NaBiSn2O6 (space group Imm2); r²SCAN; CBM effective mass 0.74 m₀
Al3Ga5P3As4Sb (space group Pm); r²SCAN; CBM effective mass 0.12 m₀
BePb3S4 (space group I-42m); r²SCAN; CBM effective mass 0.87 m₀
beta-Co2As2O7 (space group C2/m); HISS; CBM effective mass 0.38 m₀
Mo3Te5Se (space group R3); rev-vdW-DF2 (remark: doubtful: the gap is so narrow that the bands may be inverted); CBM effective mass 1.66 m₀
La2YLuO6 (space group P-6m2); MS0; CBM effective mass 0.54 m₀
CsSnCl2Br (space group Cm); HSE06; CBM effective mass 0.37 m₀
Ba3Mg3AsN2H3 (space group R3); HISS; CBM effective mass 0.51 m₀